At the r2SCAN level, diffusive transport of fluorine in the bulk of rhodium (remark: this method missed its lab check) shows a substitutional fluorine energy relative to the most stable fluorine state there of 0.00 eV, a relative stability of the F_Rh–V_Rh pair (energy above the most stable F state there) of 0.72 eV and an energy of F in the interstitial position above its ground-state configuration there of 1.42 eV.